F⁻-induced Si-O bond rupture with NH4⁺ present in the Si(OSiH3)3-OH cluster model of SiO2 in aqueous media, 3 further explicit waters, etchant at 1 mol/L, its parts already together, an alternative to the lowest path found, associative path | LC-ωPBE-D3(BJ)/SMD//B3LYP-D4 (remark: this method missed its lab check) | Δ‡G at 25 °C (greatest increase from the reactants or any preceding local minimum): 79.2 kJ/mol
H3PO4-assisted hydrolysis of the Si–N bond in the silicon nitride cluster model Si(OH)3-NH2 in aqueous solution, 3 further explicit waters, etchant at 1 mol/L, associative path | DLPNO-CCSD(T)/CBS//B3LYP-D4 plus ωB97M-V/SMD solvation (remark: this method missed its lab check; ωB97M-V's Si-N barriers are far below those from measured etch rates) | maximum Gibbs energy rise from the reactants or any on- or off-path minimum to a later transition state at 25 °C: 52.8 kJ/mol | log10 of the pseudo-first-order Eyring rate constant per bond in s⁻¹ at 25 °C and 1 mol/L etchant: 3.5
reaction in which aqueous H2O2 oxidizes the germanium–germanium bond of the Ge(SiH3)2(OH)-GeH3 cluster model for SiGe, 3 further explicit waters, etchant at 1 mol/L, one-step oxidation | ωB97M-V/C-PCM//B3LYP-D4 (remark: this method missed its lab check; B3LYP-D4 and ωB97M-V disagree, so the saddle may be misplaced; probably too high, as this functional overestimates saddles with a long O-O bond; ωB97M-V's barriers for Ge and SiGe are far above those from measured etch rates) | Δ‡G at 25 °C (greatest increase from the reactants or any preceding local minimum): 160.5 kJ/mol | log10 of the pseudo-first-order Eyring rate constant per bond in s⁻¹ at 25 °C and 1 mol/L etchant: -15.3
the aqueous cleavage of the Si-O bond of Si(NH2)3-OSiH3 (a cluster model of silicon oxynitride) by acid hydrolysis with H3O⁺, 3 further explicit waters, etchant at 1 mol/L, associative path | r²SCAN-D4/SMD//B3LYP-D4 (remark: this method missed its lab check; probably overstates the barrier, as another protonated group would leave first) | Δ‡G at 25 °C (greatest increase from the reactants or any preceding local minimum): 102.0 kJ/mol | log10 of the pseudo-first-order Eyring rate constant per bond in s⁻¹ at 25 °C and 1 mol/L etchant: -5.1
the aqueous cleavage of the Si-N bond of Si(NH2)2F-NHSiH3 (a cluster model of silicon nitride) by F⁻, 2 further explicit waters, etchant at 1 mol/L, associative path | ωB97M-V/C-PCM//B3LYP-D4 (remark: this method missed its lab check; ωB97M-V's Si-N barriers are far below those from measured etch rates) | maximum Gibbs energy rise from the reactants or any on- or off-path minimum to a later transition state at 25 °C: 67.4 kJ/mol | log10 of the pseudo-first-order Eyring rate constant per bond in s⁻¹ at 25 °C and 1 mol/L etchant: 1.0
F⁻-induced Si–O bond scission of SiH3-OH in water, 3 further explicit waters, etchant at 1 mol/L, associative path | ωB97M-V/C-PCM//B3LYP-D4 (remark: this method missed its lab check; rough, as its top isn't a saddle) | Δ‡G at 25 °C (greatest increase from the reactants or any preceding local minimum): 84.5 kJ/mol | log10 of the pseudo-first-order Eyring rate constant per bond in s⁻¹ at 25 °C and 1 mol/L etchant: -2.0
F⁻-mediated splitting of Si(OH)F2-OSiH3 (SiO2 model cluster) at its Si–O bond under aqueous conditions, 2 further explicit waters, etchant at 1 mol/L, an alternative to the lowest path found, associative path | ωB97M-V/SMD//B3LYP-D4 (remark: this method missed its lab check) | Δ‡G at 25 °C (greatest increase from the reactants or any preceding local minimum): 74.5 kJ/mol
aqueous oxidation of the Ge-H bond of GeH(GeH3)2-H (a cluster model of germanium) by H2O2 with H3O⁺, 3 further explicit waters, etchant at 1 mol/L, its parts already together, one-step oxidation | r²SCAN-D4/SMD//B3LYP-D4 (remark: this method missed its lab check; ωB97M-V's barriers for Ge and SiGe are far above those from measured etch rates) | Δ‡G at 25 °C (greatest increase from the reactants or any preceding local minimum): 71.0 kJ/mol | common logarithm of the transition-state theory (TST) rate per bond per second with 1 molar pre-associated etchant at 25 °C: 0.3